Simulation summary

Q: What does r2SCAN+rVV10 give for a (021)-oriented Cs3P2 surface in C2/c?
A: The work function is 1.50 eV.

Q: What does r2SCAN, with the LDA for the positron give for HfZr5N5 in C2/m (remark: may be too short)?
A: The positron lifetime in the perfect crystal is 139 ps.

Task: estimate the r2SCAN meta-GGA result for InAl2N3 in Cmc21.
Answer: energy of the cheapest swap of two unlike atoms 0.90 eV

Task: estimate the G0W0@r2SCAN result for KBaVO4 in Pnma.
Answer: calculated band gap by G0W0 6.68 eV

Q: What does r2SCAN meta-GGA give for NbCsN2 in Fd-3m?
A: The electronic permittivity by r2SCAN is 6.57.

Q: What does r2SCAN meta-GGA give for clinopyroxene-type VLiO3?
A: The energy of formation is -2.53 eV/atom.

Task: estimate the HSE06 hybrid DFT result for Ba3ZnSb2O9 in P63/mmc.
Answer: calculated least direct gap 4.09 eV and calculated band gap with spin-orbit coupling 4.10 eV

Q: What does the study of adsorption in HSE06 (starting from r2SCAN+rVV10's structures) give for the (010) surface of Rb3GeTe3 in C2/c?
A: The adsorption energy of CO by HSE06 is -0.11 eV.

Q: What does HSE06 hybrid DFT give for AgMg2AlSe4 in Pmn21?
A: The calculated least direct gap is 3.05 eV.

Task: estimate the r2SCAN meta-GGA result for G-La2Si2O7.
Answer: electronic permittivity by r2SCAN 3.22

Task: estimate the r2SCAN meta-GGA result for Sn2HfO6 in Pnnm.
Answer: density 7.70 g/cm³, energy above competing phases 17 meV/atom and cohesive energy 5.82 eV/atom

Task: estimate the r2SCAN+rVV10 result for ReZn3Hg8Te12 in P1 (remark: the magnetic order is undecided).
Answer: largest atomic moment 0.21 μB, magnetisation 0.00 T, size of the spin polarisation at Fermi level 0.00 % and lead of parallel spins over the best other order -2 meV per magnetic atom

Experiment gives Cu2ZnSiS4 (Pmn21) an optical gap of 3.25 eV (orthorhombic wurtz-stannite, optical band edge).
Task: estimate the an optimally tuned hybrid with spin-orbit coupling result for Cu2ZnSiS4 in Pmn21.
Answer: calculated band gap 2.95 eV

Q: What does r2SCAN meta-GGA give for SmGeO in R-3m (remark: 4f levels left out)?
A: The calculated band gap is 0.92 eV.

Task: estimate the r2SCAN meta-GGA result for YNiSb in F-43m.
Answer: shear modulus 61 GPa and Young's modulus 152 GPa

Q: What does r2SCAN+rVV10 give for Mg3TeSe2 in Cc?
A: The net moment is 0.00 μB/atom.

Task: estimate the r2SCAN+rVV10 result for Li2CN2 in I4/mmm.
Answer: net moment 0.00 μB/atom

Q: What does r2SCAN meta-GGA give for AlZr10Sb6 in P-31m?
A: The density is 7.44 g/cm³, the cohesive energy is 5.24 eV/atom and the states at Fermi level is 0.497 per eV per atom.

Q: What does r2SCAN meta-GGA give for a dilute Nb impurity in B1 HfN?
A: The heat of solution of Nb is 0.06 eV, the heat of solution of Nb at saturation is 0.33 eV and the change of volume by one atom of Nb is -1.2 Å³.

Task: estimate the the study of a defect (r2SCAN, against HSE06's band edges) result for B on Si's site in Sn2GeSi in I-42d.
Answer: defect's formation energy in mid-gap, under the growth that favours it 0.93 eV

Q: What does r2SCAN meta-GGA give for Mn2YGe2 in I4/mmm?
A: The energy of formation is -0.59 eV/atom.

Task: estimate the r2SCAN meta-GGA result for interstitial He in NiPtSi2 in P21/m.
Answer: binding energy of one added He atom -3.11 eV, volume that one added He atom takes up 6.4 Å³ and change of the cell's net moment with one He atom added 0.00 μB

Task: estimate the r2SCAN meta-GGA result for VZr16Pb15O48 in P1.
Answer: net moment 0.01 μB/atom

Task: estimate the r2SCAN meta-GGA result for a (111)-oriented Ta3HfN6 surface in Ia-3.
Answer: work function 3.70 eV